Relaxed structures from a DFT study of a regular As-As bond near the interface of Al2O3 on As-terminated GaAs(001)

They can include metastable forms and reference structures, such as a clean host or a free molecule. Learned potentials proposed many of the starting structures, and made any amorphous part.

A reaction's end (Al56As56Ga48H6O78), relaxed in r2SCAN:
244
Lattice="11.3358 0 0 0 11.3358 0 -0.0883 -0.3394 31.3893" pbc="T T T"
As 3.732 3.573 0.283
As 9.637 3.558 0.32
As 1.101 6.487 0.297
As 7.485 7.302 0.324
As 0.886 0.41 0.377
H 6.322 0.041 0.533
H 5.764 10.862 0.518
H 0.03 5.435 0.607
As 3.909 9.128 0.569
As 10.348 10.056 0.562
As 7.809 1.871 0.729
Ga 8.438 5.409 1.635
Ga 5.583 2.8 1.693
Ga 2.772 5.31 1.719
Ga 11.263 2.442 1.805
Ga 0.057 8.101 1.823
Ga 5.74 8.191 1.803
Ga 2.776 10.845 1.823
Ga 8.684 11.173 2.029
As 4.25 1.119 3.053
As 1.385 3.888 3.175
As 7.052 4.059 3.214
As 4.27 6.704 3.163
As 9.864 6.748 3.168
As 7.108 9.69 3.21
As 1.4 9.509 3.322
As 10.037 1.16 3.474
Ga 2.839 2.48 4.561
Ga 11.295 5.319 4.59
Ga 2.874 8.093 4.636
Ga 8.486 8.2 4.605
Ga 5.634 11.08 4.579
Ga 8.451 2.599 4.67
Ga 5.614 5.371 4.678
Ga 0.054 10.943 4.774
As 7.048 1.121 6.04
As 4.216 3.899 6.041
As 1.407 6.706 6.03
As 4.253 9.607 6.01
As 1.473 1.092 6.077
As 9.895 3.968 6.078
As 7.062 6.799 6.05
As 9.889 9.56 6.09
Ga -0.004 2.502 7.453
Ga 5.639 2.519 7.469
Ga 2.807 5.311 7.473
Ga 8.473 5.381 7.479
Ga -0.001 8.134 7.454
Ga 5.654 8.216 7.46
Ga 2.861 10.997 7.487
Ga 8.469 11.018 7.462
As 4.26 1.095 8.902
As 9.904 1.09 8.872
As 1.392 3.906 8.899
As 7.057 3.938 8.875
As 4.232 6.772 8.859
As 9.909 6.764 8.893
As 1.407 9.564 8.861
As 7.067 9.607 8.898
Ga 2.823 2.496 10.312
Ga 8.478 2.515 10.287
Ga 11.299 5.324 10.302
Ga 5.652 5.371 10.285
Ga 2.812 8.165 10.302
Ga 8.488 8.175 10.303
Ga -0.025 10.966 10.274
Ga 5.677 11.036 10.322
As 1.395 1.041 11.677
As 7.106 1.096 11.748
As 4.242 3.961 11.698
As 9.843 3.956 11.719
As 1.393 6.723 11.713
As 7.085 6.751 11.73
As 4.235 9.613 11.691
As 9.881 9.579 11.731
Ga 11.255 2.455 13.01
Ga 5.697 2.584 13.1
Ga 11.266 8.098 13.109
Ga 5.679 8.226 13.078
Ga 2.833 11.01 13.139
Ga 2.807 5.325 13.158
Ga 8.447 5.341 13.242
Ga 8.502 10.997 13.207
As 1.361 3.779 14.428
As 9.957 1.103 14.543
As 4.264 1.2 14.473
As 4.289 6.821 14.502
As 1.381 9.502 14.463
As 7.038 9.556 14.605
As 7.036 3.901 14.687
As 9.909 6.739 14.663
Ga 11.229 5.043 15.9
Ga 2.829 8.186 15.921
Ga 0.113 10.986 15.902
Ga 5.663 11.145 15.896
Ga 2.801 2.504 15.98
Ga 5.484 5.318 16.023
Ga 8.534 2.439 16.08
Ga 8.536 8.236 16.112
As 1.918 6.068 17.012
As 3.706 10.209 17.147
As 9.574 10.159 17.136
As 1.855 0.622 17.392
As 3.699 4.347 17.437
As 7.038 1.031 17.542
As 10.127 3.595 17.498
As 7.046 6.698 17.494
H 5.94 2.116 17.718
H 1.423 6.285 18.43
Al 8.694 5.215 18.573
Al 10.037 9.85 19.399
Al 4.244 10.263 19.493
O 9.738 6.118 19.669
Al 6.397 7.395 19.714
O 10.903 8.336 19.942
O 5.071 8.734 20.012
O 5.31 0.29 20.088
O 8.181 4.346 20.143
O 8.41 10.138 20.114
O 2.242 7.501 20.222
O 2.576 10.316 20.167
Al 7.268 0.132 20.273
O 2.729 1.993 20.261
Al 1.48 0.575 20.396
O 5.476 3.251 20.421
Al 1.194 9.079 20.377
O 0.061 10.66 20.403
O 5.134 6.257 20.452
O 8.253 1.608 20.556
Al 4.443 1.795 20.571
O 0.259 1.967 20.597
O 0.356 4.636 20.609
Al 3.947 7.553 20.699
Al 7.242 3.075 20.808
O 2.844 4.689 20.799
Al 1.55 5.918 20.761
O 7.747 7.749 20.782
Al 1.535 3.272 20.925
Al 9.887 4.762 20.9
Al 9.595 7.428 20.895
Al 4.593 4.7 21.135
Al 9.983 1.667 21.272
Al 7.873 9.241 21.852
O 9.693 3.277 22.057
O 9.739 6.063 22.146
O 9.608 8.904 22.137
O 7.202 10.923 22.11
O 1.065 9.059 22.152
O 1.774 0.617 22.274
O 4.404 1.691 22.343
O 3.77 7.715 22.435
Al 10.934 10.129 22.365
O 10.138 0.41 22.484
O 1.334 6.373 22.488
O 7.006 2.91 22.59
O 1.484 3.442 22.868
O 4.841 4.524 22.855
O 4.152 10.242 22.942
Al 3.403 0.385 23.015
Al 2.074 7.921 23.001
O 6.687 8.521 23.162
Al 4.945 8.806 23.26
Al 5.447 2.6 23.445
Al 8.57 3.064 23.409
Al 1.35 1.8 23.558
Al 7.507 0.22 23.744
Al 1.318 5.058 23.671
Al 9.531 5.944 23.862
O 8.632 1.549 24.224
O 11.2 10.335 24.166
O 6.014 0.924 24.384
O 8.501 4.517 24.36
Al 10.046 0.411 24.51
O 2.747 1.136 24.491
O 8.748 7.386 24.452
O -0.033 1.81 24.594
Al 4.595 5.043 24.593
O 11.098 5.375 24.607
O 2.75 5.585 24.588
O 8.649 10.412 24.557
O 2.063 8.5 24.653
Al 6.736 7.663 24.819
O 4.932 8.236 24.932
O 4.948 3.303 24.951
O 6.281 5.928 25.02
Al 9.111 8.884 25.337
Al 0.774 9.527 25.377
Al 7.509 4.901 25.827
Al 3.486 8.976 25.799
Al 5.596 0.336 26.01
O 4.223 10.581 25.951
Al 2.844 0.543 26.181
O 7.573 8.505 26.269
O 10.729 8.741 26.269
Al -0.015 1.978 26.376
Al 10.817 5.13 26.412
Al 2.711 5.995 26.383
O 1.864 10.383 26.382
O 10.292 0.515 26.465
O 4.139 5.011 26.488
O 9.004 5.617 26.62
Al 4.733 3.361 26.728
O 1.709 1.895 26.806
O 4.457 1.492 26.865
O 10.606 3.479 26.919
O 6.576 3.827 26.941
O 3.127 7.648 26.927
O 6.926 -0.028 26.985
O 1.103 5.597 26.963
Al 7.701 8.4 28.003
Al 11.121 8.674 28.086
Al 10.315 0.305 28.23
O 3.722 3.147 28.432
Al 8.836 5.649 28.406
Al 1.781 2.397 28.545
O 7.429 6.723 28.492
O 9.419 8.571 28.606
O 0.169 10.34 28.638
Al 6.922 0.072 28.701
O 11.153 1.783 28.67
Al 6.829 3.56 28.706
O 10.534 5.479 28.731
O 1.025 7.602 28.686
Al 2.958 7.709 28.727
Al 4.447 1.379 28.797
Al 10.523 3.528 28.884
O 8.528 3.965 28.874
Al 1.029 5.736 28.934
O 6.229 1.933 28.955
O 2.9 5.887 29.049
O 8.816 0 29.087
O 2.65 0.904 29.064
O 1.022 3.877 29.145
O 2.911 9.486 29.134
O 5.155 -0.233 29.215
O 4.866 7.812 29.159
O 5.677 4.855 29.346
O 7.159 9.528 29.267
Al 1.729 10.755 29.506
Al 3.921 4.505 29.625
Al 6.082 6.581 29.715
Al 4.621 9.514 29.825
Al 8.855 9.715 29.944
H 7.547 1.019 30.715

A reaction's end (Al56As56Ga48H6O78), relaxed in r2SCAN:
244
Lattice="11.3358 0 0 0 11.3358 0 -0.0883 -0.3394 31.3893" pbc="T T T"
As 9.677 3.382 0.089
H 8.223 7.772 0.211
As 3.707 3.573 0.278
As 1.145 6.537 0.285
As 1.053 0.424 0.417
As 7.144 6.758 0.502
As 10.519 10.14 0.475
H 0.078 5.494 0.558
As 4.94 10.157 0.669
As 6.635 0.61 0.913
Ga 11.273 2.474 1.639
Ga 8.666 5.045 1.589
Ga 2.735 5.286 1.708
Ga 5.432 2.643 1.753
Ga 0.085 8.155 1.775
Ga 2.875 10.988 1.904
Ga 5.829 8.232 1.976
Ga 8.71 10.959 2
As 7.087 3.878 3.118
As 4.237 6.735 3.118
As 9.895 6.7 3.096
As 1.374 3.848 3.17
As 4.191 1.157 3.306
As 10.007 1.156 3.321
As 1.512 9.481 3.274
As 7.252 9.556 3.404
Ga 5.683 5.325 4.546
Ga 8.473 2.513 4.649
Ga 11.31 5.296 4.557
Ga 0.062 10.961 4.648
Ga 2.76 2.526 4.7
Ga 8.59 8.032 4.713
Ga 2.888 8.069 4.679
Ga 5.683 11.022 4.657
As 4.26 3.936 6.025
As 9.901 3.928 6.047
As 1.415 6.67 6.033
As 4.274 9.561 6.049
As 1.417 1.049 6.101
As 7.098 1.077 6.074
As 7.071 6.688 6.062
As 9.981 9.533 6.061
Ga 5.66 2.508 7.455
Ga 11.308 2.477 7.467
Ga 2.839 5.305 7.481
Ga 8.492 5.301 7.494
Ga 0.043 8.116 7.466
Ga 5.683 8.152 7.469
Ga 2.856 10.97 7.492
Ga 8.527 10.96 7.461
As 4.269 1.08 8.881
As 9.912 1.056 8.893
As 1.408 3.879 8.883
As 7.071 3.891 8.898
As 4.25 6.747 8.884
As 9.924 6.734 8.875
As 1.431 9.536 8.887
As 7.101 9.56 8.886
Ga 2.834 2.474 10.307
Ga 8.485 2.472 10.31
Ga -0.019 5.3 10.29
Ga 5.669 5.338 10.299
Ga 2.834 8.143 10.326
Ga 8.511 8.136 10.305
Ga -0.008 10.941 10.29
Ga 5.696 11.009 10.295
As 1.412 1.021 11.681
As 4.249 3.933 11.702
As 9.859 3.933 11.714
As 1.402 6.697 11.714
As 7.101 6.725 11.736
As 4.259 9.599 11.691
As 9.892 9.551 11.735
As 7.107 1.06 11.754
Ga 11.268 2.437 13.011
Ga 5.704 2.558 13.104
Ga 11.277 8.073 13.113
Ga 5.697 8.206 13.079
Ga 2.851 10.992 13.142
Ga 2.815 5.302 13.16
Ga 8.464 5.317 13.245
Ga 8.509 10.969 13.211
As 1.368 3.762 14.432
As 9.963 1.085 14.54
As 4.273 1.181 14.48
As 4.296 6.805 14.497
As 1.392 9.482 14.46
As 7.045 9.536 14.611
As 7.046 3.882 14.684
As 9.917 6.721 14.669
Ga 11.236 5.027 15.906
Ga 2.838 8.169 15.922
Ga 0.119 10.968 15.897
Ga 5.667 11.126 15.904
Ga 2.807 2.486 15.981
Ga 5.492 5.304 16.018
Ga 8.543 2.424 16.081
Ga 8.54 8.22 16.118
As 1.93 6.051 17.012
As 9.579 10.145 17.134
As 3.704 10.196 17.151
As 1.854 0.61 17.385
As 3.711 4.33 17.433
As 7.041 1.02 17.543
As 10.123 3.593 17.504
As 7.035 6.699 17.494
H 5.944 2.108 17.709
H 1.446 6.274 18.432
Al 8.685 5.22 18.57
Al 10.022 9.857 19.406
Al 4.224 10.279 19.501
O 9.72 6.128 19.669
Al 6.375 7.41 19.712
O 10.885 8.343 19.952
O 5.054 8.753 20.02
O 5.287 0.312 20.084
O 8.169 4.351 20.133
O 8.392 10.15 20.11
O 2.697 2.003 20.248
O 2.219 7.516 20.225
O 2.557 10.328 20.174
Al 7.249 0.144 20.27
Al 1.455 0.584 20.404
O 5.455 3.268 20.407
O 5.104 6.278 20.439
Al 1.173 9.092 20.389
O 0.043 10.669 20.401
O 8.231 1.619 20.562
Al 4.415 1.817 20.556
O 0.232 1.976 20.599
O 0.335 4.646 20.606
Al 3.923 7.576 20.705
Al 7.221 3.089 20.801
O 2.819 4.698 20.791
Al 1.526 5.93 20.762
O 7.726 7.76 20.78
Al 1.509 3.282 20.925
Al 9.869 4.77 20.901
Al 9.574 7.436 20.897
Al 4.568 4.718 21.115
Al 9.961 1.673 21.283
Al 7.851 9.254 21.848
O 9.675 3.287 22.058
O 9.721 6.071 22.146
O 9.584 8.915 22.137
O 7.179 10.935 22.103
O 1.043 9.074 22.168
O 1.745 0.632 22.275
O 4.36 1.737 22.327
O 3.742 7.739 22.441
Al 10.909 10.131 22.39
O 10.127 0.414 22.496
O 1.308 6.385 22.487
O 6.983 2.952 22.579
O 4.819 4.567 22.835
O 1.453 3.455 22.874
O 4.128 10.273 22.934
Al 3.382 0.418 23.011
Al 2.046 7.928 23.019
O 6.658 8.54 23.155
Al 4.916 8.835 23.262
Al 5.415 2.646 23.422
Al 8.544 3.084 23.406
Al 1.308 1.811 23.561
Al 7.472 0.244 23.737
Al 1.295 5.074 23.676
Al 9.524 5.961 23.866
O 8.602 1.565 24.213
O 11.152 10.317 24.205
O 5.966 0.977 24.319
O 8.489 4.537 24.357
O 8.752 7.412 24.439
Al 10.005 0.418 24.533
O 2.71 1.155 24.487
O 11.263 1.803 24.603
Al 4.575 5.096 24.572
O 11.085 5.39 24.617
O 2.728 5.629 24.582
O 8.612 10.429 24.551
O 2.024 8.495 24.676
Al 6.716 7.692 24.805
O 4.917 3.358 24.927
O 4.901 8.266 24.934
O 6.272 5.96 25.005
Al 9.104 8.908 25.329
Al 0.741 9.524 25.423
Al 7.494 4.923 25.814
Al 3.453 9.033 25.806
O 4.22 10.628 25.932
Al 5.563 0.421 25.955
Al 2.816 0.575 26.177
O 7.56 8.513 26.249
O 10.688 8.77 26.331
Al -0.071 2.001 26.385
Al 10.806 5.135 26.431
Al 2.697 6.06 26.378
O 1.887 10.368 26.391
O 10.255 0.53 26.512
O 4.129 5.081 26.473
O 8.98 5.651 26.621
Al 4.702 3.423 26.702
O 4.415 1.562 26.804
O 1.655 1.893 26.801
O 6.966 0.155 26.853
O 10.59 3.499 26.939
O 6.551 3.857 26.919
O 1.09 5.655 26.965
O 3.135 7.709 26.965
Al 7.692 8.424 27.974
Al 11.062 8.73 28.168
Al 10.278 0.331 28.294
O 3.7 3.184 28.392
Al 8.831 5.655 28.399
Al 1.68 2.384 28.542
Al 6.883 0.171 28.567
O 7.453 6.77 28.58
Al 4.4 1.449 28.721
O 11.147 1.804 28.727
Al 6.803 3.579 28.685
O 1.005 7.657 28.709
O 9.34 8.682 28.674
O 0.191 10.389 28.673
O 10.522 5.525 28.756
Al 2.939 7.739 28.763
O 6.199 1.967 28.949
O 8.467 4.022 28.891
Al 1.013 5.769 28.918
O 5.087 -0.164 28.958
O 2.629 0.928 29.03
O 6.906 9.574 29.033
O 8.716 0.035 29.102
Al 10.523 3.562 29.111
O 1.044 3.915 29.147
O 2.879 5.92 29.053
O 5.619 4.851 29.296
O 4.828 7.761 29.276
O 2.993 9.456 29.343
Al 1.784 10.759 29.535
Al 3.864 4.504 29.602
Al 4.889 9.554 29.629
Al 6.046 6.529 29.674
Al 8.672 9.799 30.037
H 6.859 0.48 30.839
H 7.855 9.278 31.295

A reaction's end (Al56As56Ga48H6O78), relaxed in r2SCAN:
244
Lattice="11.3358 0 0 0 11.3358 0 -0.0883 -0.3394 31.3893" pbc="T T T"
As 9.656 3.54 0.326
As 3.773 3.554 0.293
As 1.13 6.486 0.303
As 7.545 7.222 0.288
As 0.995 0.431 0.376
As 10.518 10.076 0.479
As 7.84 1.863 0.722
H 0.084 5.468 0.715
As 4.723 9.965 0.667
H 5.707 11.062 0.968
Ga 8.515 5.398 1.65
Ga 5.667 2.834 1.686
Ga 2.817 5.305 1.703
Ga 11.308 2.455 1.814
Ga 0.125 8.182 1.79
Ga 5.944 8.191 1.846
Ga 2.835 11.007 1.877
Ga 8.785 11.125 1.892
As 4.328 1.215 3.127
As 4.324 6.772 3.089
As 9.949 6.795 3.149
As 1.437 3.912 3.182
As 7.118 4.087 3.226
As 7.256 9.71 3.244
As 1.532 9.525 3.294
As 10.067 1.143 3.432
Ga 2.905 2.557 4.609
Ga 0.024 5.365 4.58
Ga 5.689 5.448 4.638
Ga 2.973 8.132 4.642
Ga 8.607 8.226 4.638
Ga 5.729 11.104 4.579
Ga 8.53 2.614 4.656
Ga 0.149 10.985 4.725
As 7.129 1.152 6.04
As 4.296 3.987 6.039
As 1.486 6.743 6.018
As 7.136 6.841 6.046
As 4.342 9.641 6.014
As 1.537 1.126 6.073
As 9.964 3.998 6.062
As 10.008 9.605 6.088
Ga 0.056 2.534 7.447
Ga 5.708 2.565 7.451
Ga 2.874 5.361 7.482
Ga 8.535 5.402 7.468
Ga 0.086 8.167 7.457
Ga 5.731 8.248 7.468
Ga 2.927 11.029 7.479
Ga 8.555 11.048 7.455
As 4.323 1.136 8.884
As 9.97 1.125 8.872
As 1.454 3.939 8.889
As 7.12 3.969 8.872
As 4.297 6.814 8.866
As 9.973 6.793 8.877
As 1.48 9.598 8.865
As 7.144 9.642 8.893
Ga 2.879 2.526 10.303
Ga 8.534 2.542 10.286
Ga 0.017 5.351 10.293
Ga 5.709 5.398 10.284
Ga 2.874 8.198 10.31
Ga 8.551 8.198 10.296
Ga 0.035 10.994 10.272
Ga 5.737 11.071 10.307
As 1.449 1.071 11.672
As 7.157 1.125 11.743
As 4.293 3.988 11.693
As 9.896 3.985 11.715
As 1.442 6.751 11.705
As 7.141 6.779 11.725
As 4.295 9.65 11.685
As 9.935 9.606 11.724
Ga -0.036 2.477 13.005
Ga 5.742 2.606 13.096
Ga 2.849 5.348 13.15
Ga -0.026 8.119 13.104
Ga 5.728 8.251 13.07
Ga 2.881 11.037 13.135
Ga 8.493 5.364 13.239
Ga 8.545 11.017 13.2
As 1.401 3.804 14.422
As 9.996 1.123 14.537
As 4.306 1.225 14.47
As 4.33 6.846 14.489
As 1.421 9.525 14.451
As 7.078 9.579 14.601
As 7.077 3.925 14.681
As 9.947 6.765 14.662
Ga 5.694 -0.173 15.896
Ga 11.261 5.063 15.895
Ga 2.865 8.205 15.908
Ga 0.147 11.002 15.896
Ga 2.834 2.522 15.975
Ga 5.516 5.339 16.012
Ga 8.567 2.454 16.075
Ga 8.565 8.257 16.113
As 1.953 6.089 16.997
As 3.73 10.225 17.14
As 9.604 10.179 17.134
As 1.883 0.64 17.38
As 3.733 4.368 17.428
As 7.061 1.052 17.541
As 10.154 3.617 17.491
As 7.057 6.718 17.492
H 5.962 2.138 17.706
H 1.467 6.317 18.414
Al 8.691 5.214 18.563
Al 10.018 9.847 19.404
Al 4.22 10.264 19.495
O 9.719 6.112 19.673
Al 6.367 7.395 19.71
O 10.875 8.33 19.949
O 5.041 8.733 20.017
O 5.286 0.293 20.082
O 8.17 4.326 20.121
O 8.384 10.128 20.105
O 2.209 7.493 20.231
O 2.55 10.308 20.168
Al 7.245 0.124 20.272
O 2.693 1.982 20.26
Al 1.45 0.564 20.413
O 5.45 3.248 20.411
O 5.099 6.259 20.444
Al 1.164 9.073 20.388
O 0.038 10.652 20.406
O 8.232 1.595 20.57
Al 4.411 1.795 20.56
O 0.227 1.955 20.605
O 0.33 4.624 20.613
Al 3.914 7.556 20.707
Al 7.22 3.067 20.796
O 2.813 4.676 20.8
Al 1.52 5.908 20.77
O 7.715 7.738 20.784
Al 1.503 3.259 20.933
Al 9.863 4.749 20.9
Al 9.565 7.419 20.897
Al 4.563 4.698 21.119
Al 9.958 1.649 21.291
Al 7.839 9.229 21.852
O 9.667 3.265 22.064
O 9.711 6.05 22.144
O 9.573 8.892 22.137
O 7.17 10.91 22.102
O 1.036 9.051 22.166
O 1.736 0.609 22.286
O 4.354 1.709 22.331
O 3.729 7.716 22.444
Al 10.9 10.101 22.395
O 10.129 0.39 22.506
O 1.301 6.36 22.495
O 6.975 2.924 22.577
O 4.809 4.536 22.842
O 1.441 3.424 22.883
O 4.115 10.249 22.944
Al 3.372 0.396 23.019
Al 2.033 7.907 23.022
O 6.642 8.515 23.159
Al 4.901 8.81 23.267
Al 5.408 2.621 23.42
Al 8.533 3.057 23.408
Al 1.294 1.782 23.576
Al 7.458 0.215 23.738
Al 1.288 5.044 23.677
Al 9.508 5.934 23.859
O 8.59 1.536 24.214
O 11.127 10.264 24.212
O 5.953 0.942 24.326
O 8.472 4.511 24.357
O 8.738 7.381 24.44
Al 9.991 0.379 24.532
O 2.703 1.129 24.498
O 8.592 10.397 24.543
O 11.257 1.76 24.629
Al 4.563 5.058 24.581
O 11.071 5.358 24.609
O 2.717 5.586 24.594
O 2.002 8.464 24.684
Al 6.698 7.665 24.808
O 4.917 3.321 24.933
O 4.882 8.236 24.938
O 6.251 5.932 25.009
Al 9.087 8.879 25.33
Al 0.712 9.482 25.443
Al 7.48 4.906 25.818
Al 3.431 8.985 25.813
O 4.191 10.587 25.946
Al 5.54 0.373 25.954
Al 2.796 0.533 26.184
O 7.544 8.486 26.242
O 10.66 8.723 26.35
Al 11.246 1.926 26.421
Al 10.789 5.107 26.408
Al 2.678 6.001 26.392
O 1.855 10.339 26.399
O 10.226 0.457 26.494
O 4.112 5.024 26.489
O 8.981 5.606 26.62
Al 4.701 3.374 26.705
O 4.405 1.519 26.822
O 1.644 1.857 26.815
O 6.926 0.065 26.86
O 10.567 3.46 26.922
O 6.547 3.828 26.922
O 1.069 5.589 26.971
O 3.107 7.653 26.963
Al 7.667 8.337 27.966
Al 11.016 8.656 28.2
Al 10.229 0.233 28.275
O 3.661 3.136 28.42
Al 8.804 5.617 28.405
Al 1.739 2.368 28.541
O 7.375 6.662 28.465
Al 6.868 0.087 28.571
Al 4.402 1.393 28.745
O 11.056 1.742 28.667
Al 6.802 3.54 28.681
O 0.974 7.588 28.725
O 9.295 8.584 28.709
O 0.159 10.321 28.67
O 10.495 5.457 28.75
Al 2.923 7.673 28.763
O 6.189 1.928 28.917
Al 10.469 3.492 28.887
O 8.499 3.931 28.869
Al 0.982 5.706 28.942
O 5.104 -0.211 29.044
O 2.623 0.874 29.028
O 8.677 -0.082 29.07
O 0.969 3.835 29.148
O 2.844 5.849 29.055
O 6.865 9.445 29.059
O 5.641 4.801 29.337
O 4.784 7.678 29.297
O 2.964 9.407 29.294
Al 1.759 10.706 29.512
Al 3.883 4.476 29.62
Al 4.855 9.474 29.649
Al 6.075 6.498 29.737
Al 8.547 9.702 30.109
H 7.524 1.127 30.689
H 7.613 10.039 31.372

A reaction's end (Al56As56Ga48H6O78), relaxed in r2SCAN:
244
Lattice="11.3358 0 0 0 11.3358 0 -0.0883 -0.3394 31.3893" pbc="T T T"
As 9.621 3.498 0.07
As 0.794 0.445 0.301
As 1.089 6.63 0.287
As 7.487 7.278 0.339
As 3.519 3.702 0.356
H 0.055 5.537 0.513
As 10.255 10.074 0.546
As 5.245 10.155 0.529
H 3.893 10.816 0.786
As 6.678 0.772 0.855
Ga 8.532 5.278 1.434
Ga 11.131 2.627 1.693
Ga 5.278 2.761 1.72
Ga 2.67 5.44 1.753
Ga 11.254 8.106 1.803
Ga 5.919 8.17 1.958
Ga 8.568 11.051 2.081
Ga 2.322 11.234 2.133
As 6.997 3.999 3.031
As 4.188 6.851 3.132
As 1.298 3.952 3.199
As 9.773 6.705 3.156
As 4.08 1.171 3.251
As 9.924 1.225 3.348
As 1.276 9.477 3.349
As 7.145 9.618 3.459
Ga 5.605 5.383 4.534
Ga 8.358 2.622 4.606
Ga 11.218 5.346 4.608
Ga 2.673 2.586 4.691
Ga 8.503 8.094 4.747
Ga 2.823 8.155 4.702
Ga 11.244 11.025 4.74
Ga 5.561 11.058 4.681
As 6.997 1.159 6.043
As 4.187 3.986 6.017
As 1.347 6.731 6.043
As 1.342 1.108 6.115
As 9.801 3.971 6.066
As 6.984 6.734 6.078
As 4.174 9.629 6.095
As 9.866 9.578 6.128
Ga 11.222 2.529 7.48
Ga 5.583 2.568 7.461
Ga 2.764 5.352 7.484
Ga 8.409 5.353 7.513
Ga 5.6 8.195 7.486
Ga 11.313 8.166 7.494
Ga 2.767 11.04 7.532
Ga 8.411 11.036 7.473
As 4.203 1.139 8.897
As 9.831 1.102 8.901
As 1.335 3.927 8.887
As 6.998 3.937 8.913
As 4.176 6.785 8.895
As 9.856 6.777 8.888
As 1.361 9.585 8.912
As 7.015 9.613 8.896
Ga 2.766 2.528 10.318
Ga 8.417 2.519 10.325
Ga 11.253 5.346 10.305
Ga 5.603 5.383 10.313
Ga 2.772 8.185 10.343
Ga 8.445 8.188 10.309
Ga 11.252 10.987 10.304
Ga 5.623 11.058 10.315
As 1.351 1.063 11.683
As 4.191 3.976 11.712
As 9.802 3.973 11.724
As 1.348 6.734 11.727
As 7.044 6.769 11.738
As 4.201 9.639 11.705
As 9.833 9.588 11.744
As 7.05 1.097 11.766
Ga 11.216 2.475 13.02
Ga 5.65 2.598 13.112
Ga 11.228 8.113 13.123
Ga 5.649 8.248 13.092
Ga 2.794 11.034 13.15
Ga 2.769 5.342 13.177
Ga 8.41 5.36 13.249
Ga 8.458 11.003 13.224
As 1.328 3.791 14.435
As 9.924 1.11 14.543
As 4.224 1.216 14.484
As 4.26 6.84 14.509
As 1.351 9.516 14.466
As 7.008 9.564 14.624
As 7.002 3.917 14.685
As 9.874 6.752 14.669
Ga 5.635 -0.17 15.902
Ga 11.199 5.057 15.902
Ga 2.804 8.207 15.929
Ga 0.085 10.997 15.91
Ga 2.765 2.518 15.996
Ga 5.459 5.335 16.032
Ga 8.502 2.45 16.075
Ga 8.514 8.246 16.131
As 1.881 6.095 17.007
As 3.69 10.222 17.156
As 9.555 10.168 17.152
As 1.831 0.628 17.398
As 3.664 4.372 17.439
As 7.014 1.052 17.535
As 10.116 3.587 17.484
As 7.048 6.689 17.501
H 5.916 2.14 17.699
H 1.386 6.326 18.418
Al 8.701 5.204 18.581
Al 10.045 9.837 19.413
Al 4.257 10.254 19.506
O 9.756 6.099 19.67
Al 6.411 7.387 19.723
O 10.916 8.32 19.933
O 5.081 8.721 20.009
O 5.33 0.278 20.098
O 8.197 4.33 20.142
O 8.413 10.123 20.12
O 2.742 1.972 20.247
O 2.254 7.477 20.219
O 2.584 10.298 20.162
Al 7.276 0.112 20.325
Al 1.494 0.557 20.408
O 5.492 3.238 20.411
O 5.147 6.247 20.444
Al 1.207 9.057 20.379
O 0.075 10.641 20.407
O 8.267 1.588 20.555
Al 4.455 1.786 20.572
O 0.275 1.949 20.597
O 0.376 4.616 20.608
Al 3.958 7.539 20.7
Al 7.258 3.058 20.805
O 2.864 4.668 20.799
Al 1.57 5.895 20.775
O 7.769 7.731 20.784
Al 1.554 3.251 20.931
Al 9.908 4.742 20.904
Al 9.617 7.407 20.899
Al 4.613 4.688 21.132
Al 10.001 1.646 21.276
Al 7.9 9.221 21.863
O 9.71 3.255 22.053
O 9.767 6.042 22.148
O 9.637 8.887 22.131
O 7.229 10.902 22.133
O 1.085 9.034 22.154
O 1.795 0.601 22.274
O 4.399 1.698 22.339
O 3.784 7.7 22.434
Al 10.963 10.111 22.376
O 10.161 0.388 22.486
O 1.354 6.352 22.497
O 7.026 2.898 22.581
O 4.87 4.53 22.845
O 1.514 3.422 22.874
O 4.186 10.231 22.884
Al 3.429 0.368 23.023
Al 2.093 7.899 23.013
O 6.705 8.501 23.154
Al 4.962 8.797 23.252
Al 5.472 2.573 23.442
Al 8.587 3.038 23.407
Al 1.375 1.778 23.57
Al 1.351 5.037 23.682
Al 7.524 0.196 23.779
Al 9.566 5.916 23.869
O 8.65 1.525 24.228
O 11.249 10.327 24.174
O 6.006 0.925 24.325
O 8.524 4.494 24.349
O 8.782 7.368 24.433
Al 10.074 0.393 24.509
O 2.755 1.09 24.5
O 8.698 10.377 24.532
O -0.028 1.803 24.58
Al 4.634 5.031 24.583
O 11.133 5.35 24.617
O 2.794 5.59 24.577
O 2.087 8.484 24.666
Al 6.758 7.643 24.8
O 4.99 3.305 24.939
O 4.952 8.22 24.922
O 6.309 5.916 25.013
Al 9.144 8.859 25.324
Al 0.81 9.526 25.401
Al 7.532 4.878 25.815
Al 3.513 8.98 25.799
O 4.26 10.574 25.902
Al 5.604 0.361 25.97
Al 2.89 0.55 26.225
O 7.602 8.465 26.255
O 10.756 8.726 26.276
Al 0.004 1.98 26.365
Al 10.858 5.1 26.433
Al 2.766 6.002 26.364
O 1.927 10.34 26.427
O 10.354 0.484 26.468
O 4.165 4.989 26.494
O 9.034 5.611 26.589
O 7.085 0.029 26.737
Al 4.75 3.327 26.726
O 4.481 1.505 26.816
O 1.73 1.922 26.758
O 10.632 3.459 26.935
O 6.595 3.827 26.935
O 1.162 5.594 26.94
O 3.202 7.65 26.953
Al 7.75 8.294 27.971
Al 11.142 8.632 28.089
Al 10.376 0.277 28.232
Al 7.012 0.155 28.445
Al 8.892 5.597 28.366
Al 1.83 2.361 28.508
O 3.742 3.095 28.455
O 7.468 6.641 28.506
O 9.434 8.529 28.611
O 11.204 1.749 28.691
Al 6.889 3.509 28.681
O 10.593 5.495 28.676
O 1.087 7.595 28.668
O 0.208 10.283 28.668
O 5.25 10.993 28.715
O 8.563 3.954 28.843
Al 3.015 7.667 28.752
O 2.624 0.784 28.894
O 6.398 1.854 28.854
Al 1.08 5.706 28.867
O 8.816 -0.059 29.01
Al 4.501 1.306 28.964
Al 10.58 3.496 29.018
O 1.089 3.864 29.119
O 2.935 5.863 29.078
O 4.912 7.7 29.213
O 7.115 9.422 29.189
O 5.704 4.757 29.395
O 3.059 9.38 29.376
Al 4.965 9.481 29.535
Al 1.815 10.665 29.472
Al 3.922 4.442 29.633
Al 6.133 6.472 29.727
Al 8.799 9.691 29.899
H 4.494 1.341 30.558
H 7.039 0.617 30.819
